DFT results

Calculations on NbTi2P (No. 63) with N12 yield an electronic density of states near the Fermi level (within about 0.4 eV) of 0.742 states/eV per atom. With r²SCAN, we obtain for a neutral Zn-on-W antisite in HfWZn4 (F-43m) (24-atom cell) an electronic density of states near the Fermi level (within about 0.4 eV) of 0.369 states/eV per atom. Calculations on Ag substituting for Au (Ag(Au)) (site 2 of 3) in Al3ZnAu4Sr2 (No. 115) (5% Ag) with MGGAC yield an electronic density of states near the Fermi level (within about 0.4 eV) of 0.466 states/eV per atom. With HSE, we obtain for Sb substituting for Te (Sb(Te)) (site 1 of 3) in W3NbS5Te3 (No. 156) (1 in 12) an electronic density of states near the Fermi level (within about 0.4 eV) of 0.293 states/eV per atom. Calculations on Cu substituting for Al (3-fold site) in Mg3FeAl9Si5 (P-62m) (1 in 18) with HSE yield an electronic density of states near the Fermi level (within about 0.4 eV) of 0.173 states/eV per atom. Calculations on a neutral Pt antisite on the Si site (Pt(Si)) in PtTiSi (No. 186) (36-atom cell) with r2SCAN+SOC yield an electronic density of states near the Fermi level (within about 0.4 eV) of 0.410 states/eV per atom. With LDA, we obtain for a neutral Nb antisite on the Pt site (Nb(Pt)) (site 2 of 4) in Pt9NbZr2 (No. 123) (24-atom cell) an electronic density of states near the Fermi level (within about 0.4 eV) of 0.601 states/eV per atom. Calculations on Pb substituting for In (Pb(In)) in MAX-phase InZr2N (1 in 8) with GGA-PBEsol yield an electronic density of states near the Fermi level (within about 0.4 eV) of 0.406 states/eV per atom.